DFT-HSE06 gives an N atom (bonded to 3 Ga at 1.91 to 1.97 Å and 1 Al at 1.93 Å; 2.3 Å from the defect's centre; 1.6 Å into the Al0.25Ga0.75N from the interface at the N face (000-1) of GaN) at interstitial H (charge -1; 0.3 Å into the Al0.25Ga0.75N from the interface at the N face (000-1) of GaN) in a stack of fully strained Al<sub>0.25</sub>Ga<sub>0.75</sub>N epilayer on GaN(0001) (remark: one small model of the interface; the alloy is an ordered stand-in) a q<sub>IAO</sub>(N) in the ground state of -0.92 e.

DFT-HSE06 predicts that an N atom (bonded to 2 Si at 1.73 to 1.74 Å and 1 Ga at 1.88 Å; 2.9 Å from the defect's centre; 1.1 Å into the amorphous Si3N4 from the interface at the Ga face (0001) of GaN) at an N dangling bond (backed by two Si and one Ga) (charge -1; 1.3 Å into the amorphous Si3N4 from the interface at the Ga face (0001) of GaN) in a stack of Si<sub>3</sub>N<sub>4</sub>/GaN system (polar GaN orientations) (remark: one small model of the interface) has a q<sub>IAO</sub>(N) in the ground state of -1.07 e.